crystal; symmetry; system; theory; remark; result; expt.
an interstitial O2 molecule in amorphous In-Zn oxide (In:Zn = 1:3); -; at a site beside a void where it rests at charge 0 as a triplet O2 molecule, with O bonded to no metal, and O bonded to Zn at 2.47 Å; DD-PBE0; "a learned potential made the glass; not checked against measurements, and a related check on crystals missed; one site in one model; includes a lasting rearrangement of the glass"; U_eff 0.31 eV; -
wz-Al0.83Sc0.17N with a cation-site Ga concentration of 50%; -; stress-free, one quasi-random Ga24Al16Sc8N48 cell; DFT-PBEsol; the same calculation in r2SCAN+rVV10 missed its lab check; "high-frequency relative permittivity ε∞ perpendicular to c 5.60; high-frequency relative permittivity ε∞ along c 5.80"; -
cubic GaSb; -; point defect Co_Ga; r2SCAN+rVV10; -; "N_unpaired (q = 0) 2; N_unpaired (q = -1) 3; local magnetic moment on the Co atom in charge state 0, within its PAW sphere 1.95 μ_B; local magnetic moment on the Co atom in charge state -1, within its PAW sphere 2.09 μ_B"; -
Pd2Si (palladium silicide); P-62m; (10-11) facet, outer planes as cut: PdSi/Si/Pd/Pd at depths of 0.0/0.5/0.7/1.2 Å; RPBE//rev-vdW-DF2; not checked against measurements; electron work function 4.57 eV; Pd2Si (P-62m): work function = 5.1 eV
Rh adatom on Mo(100); -; -; r2SCAN+rVV10; "this method missed its lab check on metal adatoms; the slab's magnetism may be an artefact"; adatom adsorption energy, E_ads = E(slab+atom) − E(slab) − E(atom) -6.125 eV; -
amorphous In-Ga-Zn oxide (In:Ga:Zn = 1:3:2); -; "Zn atom (neighbours O at 2.00, 2.06, 2.13 and 2.17 Å; H at 1.85 Å; nearest metal Ga at 3.01 Å; 1.85 Å from the defect) at interstitial H (charge 0; as H on metal; nearest metals Zn at 1.9 Å, Zn at 2.5 Å, Ga at 2.5 Å, Zn at 2.7 Å and Ga at 3.0 Å)"; HSE06 on r2SCAN geometries; "a learned potential made the glass; the structure isn't a minimum in HSE06; this form is never the stable one in HSE06"; "s-orbital spin population in the atom's PAW sphere -0.002 electrons; atomic p spin population (PAW sphere) 0.016 electrons; d-orbital spin population in the atom's PAW sphere 0.039 electrons"; -
interstitial H near the interface of amorphous Al2O3 on amorphous In3GaZn2O8; -; 0.2 Å into the amorphous Al2O3 from interface 2, bonded to 1 O at charge +1, bonded to 1 Ga at charge -1, Fermi level at the VBM of amorphous In3GaZn2O8, against H2 molecules; hybrid DFT (HSE06); "one site in one model; not checked against measurements"; "ΔEf, charge state +1 -3.31 eV; ΔEf, charge state -1 3.77 eV"; -
Mo native oxide, modeled as a-MoO3 with 4.1 OH/nm²; -; reaction O-H* + MoO2Br2 → O-MoOBr2(OH)*, 1.46 nm² cell, gas at 10 Pa; transition-state theory on r2SCAN+rVV10; "this method missed its lab check on sticking probabilities; an upper limit; from a constrained structure, not a true saddle; one patch of a glass that a learned potential made; with estimated vibrations"; "lg(A/s⁻¹) for the forward reaction of the adsorbed reactant, T = 250 °C 12.8; log10 of the rate constant from the adsorbed state in s⁻¹ at 250 °C 7.6"; -
Nb–H bond cleavage on electron attachment to gas-phase NbH giving H⁻ and neutral Nb; -; -; PBE0-D3(BJ)//ωB97X-D3(BJ); not checked against measurements; thermodynamic energy threshold E_thr at 0 K 1.96 eV; -
single In atom on freestanding monolayer 1H-MoS2 with a V_Mo defect; -; where it lands; r2SCAN+rVV10; -; "Bader effective charge of In, positive for electron loss 0.74 e; Hirshfeld atomic spin moment, In 0.01 μ_B; total spin moment M_tot 1 μ_B; distance of closest approach between In and S atoms 2.71 Å"; -
an O vacancy with added H near the interface of SiO2 on the polar faces of 4H-SiC; -; 0.9 Å into the amorphous SiO2 from interface 1, the Si face, (0001), of 4H-SiC against SiO2; hybrid DFT (HSE06); "one site in one model; the passivant doesn't stay bonded at the defect"; "total spin magnetisation in charge state +3 0.00 μ_B; shortest interatomic distance from the H atom to a bonded neighbour, O, charge state +3 1.006 Å; IAO partial charge on H (charge state +3) 0.41 e"; -
YNi2B2C; I4/mmm; r2SCAN structure; LAK; -; "ρ₀λ product along a (constant mean free path approximation) 9.44 ×10⁻¹⁶ Ω m²; ρ₀λ product along c (constant mean free path approximation) 11.1 ×10⁻¹⁶ Ω m²; product of bulk resistivity and electron mean free path ρ0λ (constant λ, conductivity averaged over directions) 9.92 ×10⁻¹⁶ Ω m²"; -
isolated neutral Mn–La diatomic system; -; lowest electronic state found, spin-unrestricted; scalar-relativistic r2SCAN; -; "mean-square total spin ⟨S²⟩ at a distance of 1.3 Å 0.00; mean-square total spin ⟨S²⟩ at a distance of 1.4 Å 0.00; mean-square total spin ⟨S²⟩ at a distance of 1.5 Å 0.00; mean-square total spin ⟨S²⟩ at a distance of 1.6 Å 2.01; mean-square total spin ⟨S²⟩ at a distance of 1.8 Å 2.06; mean-square total spin ⟨S²⟩ at a distance of 2 Å 2.68"; -
a-InGaZnO4 slab with 6.9 surface OH per nm²; -; "reaction [C6H6N]* + Hf(NMe2)4 → NMe2* + [C6H6N]Hf(NMe2)3 (Hf(NMe2)4 = tetrakis(dimethylamido)hafnium) at a full inhibitor layer of aniline (bound by aniline + OH* → C6H6N* + H2O; 4.3 per nm²), less one molecule per cell,, 1.16 nm² cell"; r2SCAN+rVV10; "may be too low, as electrons probably enter the slab's coarsely sampled conduction band; one patch of a glass that a learned potential made; the slab has a lower form"; "Bader atomic charge of the Zn atom taking part in the reaction, at the transition state 1.26 e; Bader atomic charge of the Hf atom taking part in the reaction, at the transition state 2.52 e"; -
diamond cubic Si; Fd-3m; Ge_Si–H_i, charge +1, atom: Ge with 1 H at 1.66 Å and 3 Si at 2.38 Å, part of the defect; r2SCAN ΔSCF; "such values missed their lab check; one k-point can split like atoms by about 0.3 eV"; Ge 2p BE shift due to initial-state effects, relative to the Ge-on-Si defect at q = 0 1.01 eV; -
amorphous gallium zinc oxide with an atomic Ga:Zn ratio of 1:5; -; "Ga atom (bonded to 4 O; 2.89 Å from the defect) at interstitial H (charge -1; as a hydroxyl; nearest metals Zn at 2.4 Å, Zn at 2.4 Å, Zn at 2.4 Å, Ga at 2.9 Å and Zn at 2.9 Å)"; HSE06 on r2SCAN geometries; "such values missed their lab check; a learned potential made the glass; metals trap two of the electrons, and in HSE06 such forms are almost never as stable as charge +1"; quadrupole interaction constant C_Q of the ⁷¹Ga nucleus 15.0 MHz; -